r2SCAN+rVV10 run on La4SiSeS2 (P2/m, no. 10) finished: interband ε2 (0.5 eV) = 12, interband ε2 (0.75 eV) = 5.5, interband ε2 (1 eV) = 3.5, interband ε2 (1.25 eV) = 3.8, interband ε2 (1.5 eV) = 5.9, interband ε2 (2 eV) = 6.1
r²SCAN run on Li5AlCl8 (Cmmm) finished: electron mass (along c) = 0.74 m_e, electron mass (along a) = 0.85 m_e, electron mass (along b) = 1.9 m_e
HSE06 run on Tutton's salt Rb2Fe(SO4)2·6H2O finished: sizes of the largest moments within atomic spheres (Fe) = 3.49 μB
r2SCAN+rVV10 run on BaCa2Te3 (P-3m1) finished: hole mass (in the ab plane) = 0.68 m_e, hole mass (along c) = 0.41 m_e
r2SCAN+U run on KMgNiAtO6 (P312, no. 149) finished: sizes of spin moments (with spin-orbit coupling, Ni) = 1.70 μB
r²SCAN run on LaRuCuGa2 (P4/nmm, no. 129) finished: electrons per atom (filled shells, La 5d) = 2.1, band centre from the Fermi level (filled shells, La 5d) = -2.45 eV, electrons per atom (filled shells, La 4f) = 0.2, band centre from the Fermi level (filled shells, La 4f) = -1.44 eV, electrons per atom (filled shells, Ru 4d) = 7.4, band centre from the Fermi level (filled shells, Ru 4d) = -1.73 eV
r²SCAN run on La2In5Sn (Pbam, no. 55) finished: plasma frequency = 4.80 eV, rms Fermi velocity = 7.37 ×10⁵ m/s, resistivity times mean free path = 17.2 ×10⁻¹⁶ Ω m², lowest plasma frequency = 4.65 eV, highest plasma frequency = 4.96 eV, resistivity times mean free path along best axis = 16.7 ×10⁻¹⁶ Ω m²
r²SCAN run on Hf6Sn2Si (P-62m, no. 189) (remark: metallic, and in good metals electrons carry most of the heat) finished: bulk over shear modulus = 1.76, longitudinal sound speed = 4.39 km/s, transverse sound speed = 2.49 km/s, mean sound speed = 2.77 km/s, Debye temperature = 300 K, minimum lattice thermal conductivity = 0.69 W/(m K)
r²SCAN run on CaY2F8 (Cm) finished: field gradient Vzz (Ca) = 2.42 ×10²¹ V/m², field gradient's asymmetry (Ca) = 0.41, quadrupole coupling size (Ca) = 2.39 MHz, highest NQR line (Ca) = 0.503 MHz, field gradient Vzz (Y) = 7.25 ×10²¹ V/m², field gradient's asymmetry (Y) = 0.17
r²SCAN run on K2NiH6 (Fm-3m) finished: mean Bader basin volume (K) = 21.7 Å³, mean Bader basin volume (Ni) = 11.6 Å³, mean Bader basin volume (H) = 11.0 Å³
r2SCAN+rVV10 run on Y2OI3 (C2/m, no. 12) finished: bulk modulus = 19 GPa
r²SCAN run on Li2SrZn2Ge2 (R-3m, no. 166) finished: calculated band gap = 0.0 eV